With hybrid DFT (HSE06), we obtain for CuZnV2O7 (space group C2) an electronic dielectric constant of 3.96, a refractive index n of 1.99, an optical anisotropy Δn of 0.127, a reflectivity below the band gap of 0.110 and an electronic polarisability of 17.2 Å³ per formula unit.
With DFT (r2SCAN), we obtain for Sr2SnS3F2 (space group Pnma) an electronic dielectric constant of 4.19, an ionic contribution to the dielectric constant of 6.10, a refractive index n of 2.05, an optical anisotropy Δn of 0.086, a reflectivity below the band gap of 0.118 and an electronic polarisability of 20.7 Å³ per formula unit.
Calculations on AsSO5 (space group P-1) with hybrid DFT (HSE06) yield an electronic dielectric constant of 3.70, a refractive index n of 1.92, an optical anisotropy Δn of 0.271, a reflectivity below the band gap of 0.100 and an electronic polarisability of 9.67 Å³ per formula unit.
With hybrid DFT (HSE06), we obtain for Na2ZrSe3 (space group C2/m) an electronic dielectric constant of 6.21, a refractive index n of 2.49, an optical anisotropy Δn of 0.389, a reflectivity below the band gap of 0.183 and an electronic polarisability of 21.8 Å³ per formula unit.
With DFT (r2SCAN), we obtain for RbReO4 (space group I41/a) an electronic dielectric constant of 2.57, an ionic contribution to the dielectric constant of 2.27, a refractive index n of 1.60, an optical anisotropy Δn of 0.026, a reflectivity below the band gap of 0.054 and an electronic polarisability of 9.23 Å³ per formula unit.
With r2SCAN and r2SCAN+rVV10, we obtain for BaAgAuSiTe4 (space group C2) an electronic dielectric constant of 10.1, an ionic contribution to the dielectric constant of 6.81, a refractive index n of 3.18, an optical anisotropy Δn of 0.346, a reflectivity below the band gap of 0.273 and an electronic polarisability of 46.0 Å³ per formula unit.
With hybrid DFT (HSE06), we obtain for CuMg2InS4 (space group I-42m) an electronic dielectric constant of 4.95, a refractive index n of 2.22, an optical anisotropy Δn of 0.069, a reflectivity below the band gap of 0.144 and an electronic polarisability of 23.8 Å³ per formula unit.
Calculations on Ag2ZnF8 (space group P21/c) with hybrid DFT (HSE06) yield an electronic dielectric constant of 2.96, a refractive index n of 1.72, an optical anisotropy Δn of 0.378, a reflectivity below the band gap of 0.070 and an electronic polarisability of 13.9 Å³ per formula unit.